DFT results

Compound & Space group & Case & Functional & net spin magnetic moment per cell [μ_B] & max. atomic spin moment m$_s$ [μ_B] \\
\hline
Bi2Sb2SeTe5 & C2/m & Mn substituting for Bi, 1 in 6 & rVV10 & 4 & 3.934 \\